DFT results

* Cd1 Sb4 Zn1 (F222, #22): r²SCAN+rVV10 bulk modulus 40 GPa
* Sr1 Te3 Y2 (P63/mmc, #194): r²SCAN bulk modulus 52 GPa
* Ho1 Li1 Mg1 N4 W1 (Pna21, #33): r²SCAN bulk modulus 87 GPa
* K2 Te2 (Pbam, #55): r²SCAN+rVV10 bulk modulus 19 GPa
* Ge2 Nb2 V1 (P4/mbm, #127): GGA-PBEsol bulk modulus 190 GPa
* Cd1 In1 (P4/mmm, #123): r²SCAN+rVV10 bulk modulus 50 GPa
* Rb2Ba3Ta2W2O15 (P-3m1): r²SCAN bulk modulus 83 GPa
* As1 Ca2 Hg1 P1 (Cmc21, #36): r²SCAN bulk modulus 47 GPa